Computed values

Pb4SSeTe2 (Pmm2), neutral S-on-Te antisite (site 1 of 2), 32-atom cell by r2SCAN → average outward movement of the atoms coordinating the defect site -0.139 angstrom, largest displacement of a host atom 0.314 angstrom
Ba₂CuO₃ (Immm), neutral V_Ba, 30-atom supercell by PBEsol → average outward movement of the atoms coordinating the defect site 0.191 angstrom, largest displacement of a host atom 0.229 angstrom
Ti₃CoNi₄Si₄ (Pm), neutral V_Ni (site 3 of 4), 24-atom supercell by PBEsol → average outward movement of the atoms coordinating the defect site -0.140 angstrom, largest displacement of a host atom 0.184 angstrom
TaCu (R3̄m), neutral Cu_Ta, 32-atom supercell by PBE → average outward movement of the atoms coordinating the defect site -0.023 angstrom, largest displacement of a host atom 0.058 angstrom